Calculated properties

crystal & case & functional & remark & principal component of A(¹⁴N) with the smallest absolute value [MHz] & nitrogen-14 hyperfine interaction tensor eigenvalue with the middle absolute value [MHz] & ¹⁴N hyperfine A-tensor eigenvalue with the largest absolute value [MHz] & core-polarization contribution to the ¹⁴N isotropic hyperfine coupling constant [MHz] \\
\hline
GaN & F_N-Mg_Ga complex, charge 0, spin 1/2, about C1 symmetry, nucleus: N with 4 Ga at 1.94 to 1.96 Å, 1.96 Å from the atom with the most spin & HSE & this charge is never the stable one & 23.5 & 23.6 & 32.1 & -2.37 \\